Calculations on a Ni-on-Ti substitution (NiTi) in anatase titanium dioxide [I4_1/amd, no. 141] (charge +2, spin 1, about C2 symmetry, nucleus: Ti with 6 O at 1.87 to 2.37 Å, 2.37 Å from the atom with the most spin, mean of 2 alike) with HSE06 (remark: hardly checked against measurements for such a metal; a lower, rearranged state exists) yield a principal titanium-47 hyperfine parameter closest to zero of 0.61 MHz, a principal titanium-47 hyperfine parameter of intermediate magnitude of 0.74 MHz, a ⁴⁷Ti principal hyperfine coupling constant (largest in magnitude) of 0.77 MHz and a core correction A1c to the isotropic ⁴⁷Ti HFCC of -0.17 MHz.